Computed values

LDA predicts that RhCo (C2/m, #12) has a N(E) within ~0.2 eV of E_F of 1.443 states/eV per atom, an average electron speed at the Fermi level of 2.658 10⁵ m/s, a spin polarization near the Fermi level of 8.15 % and a largest on-site spin moment of 1.563 Bohr magnetons.
GGA-PBE predicts that the (11-20) SnHfGe2 surface (R3m, #160) (6.5 Å thick) (remark: doubtful: the cells may differ in a second way, such as a distortion that only some of them made, so their differences needn't come from the stated change) has a N(E) within ~0.2 eV of E_F of 0.552 states/eV per atom.
LDA gives the (110) ordered Hf0.5Zr0.5N surface (P4/mmm, #123) (9.1 Å thick) a N(E) within ~0.2 eV of E_F of 0.422 states/eV per atom.
GGA-PBE predicts that WMoGe2Si2 (Amm2) (remark: doubtful) has a N(E) within ~0.2 eV of E_F of 0.153 states/eV per atom.
GGA-PBE gives the (0001) D019 Ti3Sn surface (P63/mmc, #194) (9.4 Å thick) a N(E) within ~0.2 eV of E_F of 1.479 states/eV per atom.
r2SCAN+D3(BJ) gives alpha-LiBi a N(E) within ~0.2 eV of E_F of 0.310 states/eV per atom and an average electron speed at the Fermi level of 13.92 10⁵ m/s.
r²SCAN gives the (100) LaNiBN surface (P4/nmm, #129) (5.6 Å thick) a N(E) within ~0.2 eV of E_F of 0.491 states/eV per atom.
GGA-PBE predicts that a (110) film of NaYAgIn (about 8 Å thick, with Zn for the outermost In) has a N(E) within ~0.2 eV of E_F of 0.853 states/eV per atom.